We ran MS2 on PdPtSbBi (space group P3m1) (+5.4% shear strain between [11-20] and [0001]) and found that its density of states within about 0.2 eV of the Fermi level is 0.547 states/eV per atom and its mean Fermi velocity is 6.949 10⁵ m/s.

We ran GW (G0W0 from PBE) on La$_{2}$S$_{2}$Te (space group I4/mmm, tetragonal) (at 4 GPa) and found that its calculated smallest direct gap is 1.540 eV.